Computed values

[PBEsol on HSE06 geometries] 4H-SiC, silicon vacancy defect neighboring phosphorus replacing silicon (VSi–PSi), 4H polytype, charge 0, spin 3/2, on the hexagonal site of Si and the quasi-cubic site of Si, about Cs symmetry, nucleus: P with 4 C at 1.75 to 1.84 Å, part of the defect, 4.91 Å from the atom with the most spin: net spin on the atom (in its Voronoi cell) = 0.016 electrons